Computed values

Compound & Space group & System & Theory & Remark & Substitution energy E$_{sub}$ [eV] \\
\hline
Co$_{3}$Si & P6$_{3}$/mmc, hexagonal & Ru$_\text{Si}$ defect, 1 out of 6 & DFT-r2SCAN & - & 1.99 \\
Nb4Al3 & Cmmm & Zn substituting for Al, 1 in 12 & DFT-r2SCAN & - & 0.23 \\
InRhF6 & R-3 & Ni substituting for Rh, 1 in 4 & DFT-r2SCAN & doubtful & -0.68 \\
La$_{2}$Au$_{4}$Ga$_{3}$Si & C222, orthorhombic & Cd$_\text{Au}$ defect (site 1 of 3), 1 out of 12 & DFT-r2SCAN & - & 0.53 \\
Ta$_{3}$Al$_{2}$C & P4$_{1}$32, cubic & B$_\text{C}$ defect, 1 out of 4 & LAK & - & 0.39 \\
ZrPtIn$_{5}$ & P4/mmm, tetragonal & Pd$_\text{Pt}$ defect, 1 out of 4 & PET-OMat-S (machine-learned potential) & - & 0.08 \\
ScInSe$_{2}$ & R3m, rhombohedral & Sb$_\text{Se}$ defect (site 1 of 2), 1 out of 26 & DFT-r2SCAN & - & 2.11 \\
K$_{2}$BaThS$_{4}$ & P2/m, monoclinic & Br$_\text{S}$ defect (next to 2 Ba, 3 K and 1 Th), 1 out of 16 & DFT-HSE06 & doubtful: it includes the strain energy of another functional's geometry & 0.79 \\
rock salt CaO & Fm$\bar{3}$m, cubic & Ge$_\text{O}$ defect, 1 out of 27 & r²SCAN+D3(BJ)-ATM & - & 10.86 \\
orthorhombic Ba$_{2}$SiO$_{4}$ & Pnma, orthorhombic & Ga$_\text{Si}$ defect, 1 out of 4 & SevenNet-0 (machine-learned potential) & - & 5.41 \\
Sc$_{8}$P$_{3}$S$_{4}$O & R$\bar{3}$m, rhombohedral & As$_\text{P}$ defect, 1 out of 6 & MACE-MPA-0 (machine-learned potential) & - & 0.56 \\
alpha-PbO2-type MgF$_{2}$ & - & Ag$_\text{Mg}$ defect, 1 out of 8 & DFT-r2SCAN & - & 8.30 \\
La$_{6}$Sn$_{2}$NO & Fm$\bar{3}$m, cubic & C$_\text{N}$ defect, 1 out of 4 & PET-OMAD-S (machine-learned potential) & - & 2.52 \\
Li$_{2}$Sb & P$\bar{6}$2c, hexagonal & Ge$_\text{Sb}$ defect (11-fold site), 1 out of 12 & DFT (LDA) & doubtful: it includes the strain energy of another functional's geometry & 1.22 \\
ordered W$_{0.2}$Mo$_{0.8}$S$_{0.8}$Se$_{1.2}$ & - & Te$_\text{Se}$ defect (site 1 of 6) in a sheet, 1 out of 12 & MACE-MPA-0 (machine-learned potential) & - & 0.60 \\
Ag$_{5}$Sn & R32, rhombohedral & Mg$_\text{Ag}$ defect (next to 10 Ag and 2 Sn), 1 out of 20 & DFT-r2SCAN & doubtful & -0.47 \\
Mg$_{3}$BN$_{3}$ & P4/mmm, tetragonal & Sc$_\text{Mg}$ defect (4-fold site), 1 out of 24 & DFT (LDA) & doubtful: it includes the strain energy of another functional's geometry & -1.69 \\
Ba$_{2}$ZrSnO$_{6}$ & Fm$\bar{3}$m, cubic & As$_\text{O}$ defect, 1 out of 24 & DFT-PBEsol & - & 8.29 \\
ordered CuIn$_{0.5}$Ga$_{0.5}$O$_{2}$ & Imm2, orthorhombic & S$_\text{O}$ defect (site 4 of 4), 1 out of 16 & SevenNet-0+D3(BJ) (machine-learned potential) & - & 2.19 \\
V$_{4}$MnAl & P4/mmm, tetragonal & Ti$_\text{V}$ defect (next to 4 Al, 1 Mn and 9 V), 1 out of 16 & PET-OMAD-S (machine-learned potential) & doubtful: it relaxed to a cell whose proportions differ from the given one's by over 8% & -0.29 \\
K$_{4}$BeAs$_{2}$ & R$\bar{3}$m, rhombohedral & Se$_\text{As}$ defect, 1 out of 8 & DFT-r2SCAN & - & -0.46 \\
CoPt3 & Pm-3m & Cu substituting for Co, 1 in 8 & DFT-r2SCAN & - & 0.17 \\
TaMoS3Se & P1 & Cr substituting for Mo (next to 3 S and 3 Se), 1 in 4 & r²SCAN+rVV10 & doubtful: it includes the strain energy of another functional's geometry & 0.62 \\
Hf$_{2}$ZrNi & P4/mmm, tetragonal & Co$_\text{Ni}$ defect, 1 out of 8 & DFT-r2SCAN & - & 0.35 \\